Simulation summary

Formula & Space group & Case & Method & Remark & Result & observed \\
\hline
Ga2Al2PAs3 & Cm & neutral As vacancy (site 4 of 4), 32-atom cell & MS0 & doubtful & net μ_spin per cell 0.333 Bohr magnetons; maximum spin magnetic moment on a single atom 0.030 Bohr magnetons & - \\
YAlO3 & Pmc21 & (010) surface, 11.3 Å film & HSEsol & - & CBM depth below vacuum 1.92 eV & - \\
Ti2NbCN2 & I4/mmm & neutral C monovacancy (V(C)), 30-atom supercell & HSEsol & - & density of states within about 0.4 eV of the Fermi energy 0.315 states/eV per atom & - \\
Cd2ZnHg3S3Se3 & Cm & - & PBEsol & - & reflectance (589 nm) 29.05 %; real refractive index (589 nm) 3.147; extinction coefficient k at 589 nm 0.738; real refractive index (193 nm) 2.110; extinction coefficient k at 193 nm 1.535 & - \\
Ti3Mo13 & Amm2 & Nb atom occupying a Mo lattice site (Nb(Mo)) (site 6 of 7), on 1 of 26 sublattice sites & HSE06 & - & density of states within about 0.4 eV of the Fermi energy 0.538 states/eV per atom & - \\
Bi2Te3-type diindium tritelluride & - & Hg atom occupying an In lattice site (Hg(In)), on 1 of 14 sublattice sites & r2SCAN+D3(BJ) & doubtful: it includes the strain energy of another functional's geometry & energy of substitution 1.11 eV & - \\
rutile-type iridium dioxide & - & - & vdW-DF2 & - & density of states within about 0.4 eV of the Fermi energy 0.480 states/eV per atom & - \\
SrCrF5 & C2/c & neutral F self-interstitial (F(i)), pure-element reservoirs, 28-atom supercell & r2SCAN & - & E_form -0.76 eV & - \\
Hg2Zn2Se3Te & P-4m2 & neutral Se on the Te site (Se(Te)), pure-element reservoirs, 32-atom supercell & vdW-DF2 & doubtful: it includes the strain energy of another functional's geometry & E_form -0.68 eV & - \\
Ca2Pt2Ge & Fdd2 & (100) surface, 7.3 Å film & MACE-MPA-0 (machine-learned potential) & - & γ_surf 1.00 J/m² & - \\
Sc3PTe(010) surface & P2_1/m & 7.8 Å thick & TM & - & E_vac − EF 3.50 eV & - \\
RbMnVCl6 & P312 & - & SevenNet-l3i5 (machine-learned potential) & - & B0 18 GPa & - \\
AuCoO2(11-20) surface & R-3m & 12.9 Å thick & HSE06 & doubtful: it includes the strain energy of another functional's geometry & γ_surf 1.12 J/m² & - \\
RhMoO5 & Pmma & - & r2SCAN & - & lattice parameter a 6.889 Å; lattice constant b 3.749 Å; lattice parameter c 6.138 Å; crystallographic density Dx 5.841 g/cm^3; avg. NN distance rNN 1.891 Å; average bond length from Mo to its 5 closest atoms 1.898 Å & - \\
MgPb2SnSe4 & C2/m & - & r2SCAN+rVV10 & - & E_f -0.78 eV atom⁻¹ & - \\
wolframite-type indium vanadate & - & Se atom occupying an In lattice site (Se(In)), on 1 of 8 sublattice sites & N12 & - & net μ_spin per cell 0.998 Bohr magnetons; maximum spin magnetic moment on a single atom 0.741 Bohr magnetons & - \\
CaRh4P3 & P4/mmm & Fe atom occupying a Rh lattice site (Fe(Rh)), on 1 of 16 sublattice sites & r2SCAN & - & energy of substitution 1.06 eV & - \\
K2SCl4Br2 & I4/m & (101) surface, 17.0 Å film & r2SCAN & - & E_vac − E_VBM 6.49 eV & - \\
Ge2SnSi3C6 & P1 & - & HSE06 & doubtful: it includes the strain energy of another functional's geometry & E_f 0.54 eV atom⁻¹ & - \\
CrAl4(001) surface & I4/m & 10.3 Å thick & LDA & doubtful: it includes the strain energy of another functional's geometry & γ_surf 1.89 J/m² & - \\
stannite Cu2HgSnTe4 & - & Mo atom occupying a Sn lattice site (Mo(Sn)), on 1 of 4 sublattice sites & HSE06 & - & calculated ε(lowest unoccupied) − ε(highest occupied) 0.000 eV & - \\
Cu4In3GaO8 & P2/m & S substituting for O (site 3 of 4), 1 in 16 & SevenNet-l3i5 (machine-learned potential) & - & energy of substitution 2.44 eV & - \\
KCr4O8 & I4/m & - & PBEsol & - & density of states within about 0.4 eV of the Fermi energy 0.346 states/eV per atom; spin polarisation of the electronic states near the Fermi level 99.32 %; maximum spin magnetic moment on a single atom 1.964 Bohr magnetons & - \\
Ti3FeN & Cmcm & P atom occupying a N lattice site (P(N)), on 1 of 6 sublattice sites & SOGGA & doubtful: it includes the strain energy of another functional's geometry & energy of substitution 3.09 eV & - \\
AuZn(001) surface & P2_13 & 10.0 Å thick & r2SCAN+SOC & - & calculated Eg 0.00 eV & bulk AuZn (CsCl type, Pm-3m): band gap 0 eV (a metal, no gap) \\
magnesium iron hexahydride (Mg2FeH6) & Fm-3m & neutral H monovacancy (V(H)), pure-element reservoirs, 36-atom supercell & r2SCAN & - & E_form 1.36 eV & - \\
Rb2VCl3F(100) surface & Immm & 4.2 Å thick & HSE06 & not the ground state & calculated Eg 3.25 eV & - \\
LiCaAs & - & (001) thin film, ≈8 Å thick, Ca → Cd substitution at the outermost Ca sites & HISS & - & calculated smallest valence-to-conduction band gap at the same k-point 1.810 eV & - \\
Sc2Co2Si & Immm & - & PBEsol & - & density of states within about 0.2 eV of the Fermi energy 0.892 states/eV per atom; modulus of rigidity (Hill average) 44.33 GPa; isotropic Young's modulus in the Voigt–Reuss–Hill (VRH) scheme 120.3 GPa; VRH Poisson's ratio 0.358; speed of sound (longitudinal, polycrystalline) 6.125 km/s; polycrystalline transverse sound velocity 2.884 km/s & - \\
Ti3Ag4 & I4/mmm & neutral Ag monovacancy (V(Ag)) (next to 8 Ag and 6 Ti), 35-atom supercell & r2SCAN & - & density of states within about 0.4 eV of the Fermi energy 0.595 states/eV per atom; spin polarisation of the electronic states near the Fermi level 5.62 %; net μ_spin per cell 4.111 Bohr magnetons; maximum spin magnetic moment on a single atom 0.815 Bohr magnetons & - \\
RhTe6Br3 & R-3c & S atom occupying a Br lattice site (S(Br)), on 1 of 12 sublattice sites & HSE06+D3(BJ) & doubtful: it includes the strain energy of another functional's geometry & energy of substitution 1.68 eV & - \\
GeSnC3 & Imm2 & - & PET-MAD-S 1.6 (machine-learned potential) & - & highest Γ-point phonon frequency of the simulation cell 972.5 1/cm & - \\